According to r2SCAN+rVV10, KTi12Sn2Bi4Sb8 (space group P6/mmm) has a bulk modulus K of 56 GPa.
At the r2SCAN+rVV10 level, lithium antimonate (space group Pnna) shows a bulk modulus K of 119 GPa.
According to DFT-r2SCAN, Sc2Hf2CN3 (space group R-3m) has a bulk modulus K of 233 GPa.
According to r2SCAN+D4, Pt3Cu2B (space group Cmcm) has a bulk modulus K of 222 GPa.
At the DFT-r2SCAN level, Hf2Zr4Ru5Pd2Ag2 (space group I4/mmm) shows a bulk modulus K of 171 GPa.
At the DFT-r2SCAN level, Sc3Bi2Se (space group Fddd) shows a bulk modulus K of 69 GPa.
According to DFT-r2SCAN, β-LiPb has a bulk modulus K of 35 GPa.
According to DFT-r2SCAN, PbSi9O20 (space group I-4) has a bulk modulus K of 27 GPa.
At the DFT-PBEsol level, LaHfN2 (space group R-3m) shows a bulk modulus K of 190 GPa.
At the DFT-r2SCAN level, Cs2LuYSi2S8 (space group P1) shows a bulk modulus K of 27 GPa.
At the r2SCAN+rVV10 level, KSc3O5 (space group Pnma) shows a bulk modulus K of 92 GPa.
At the DFT-r2SCAN level, BiMg2ScO6 (space group R3) shows a bulk modulus K of 153 GPa.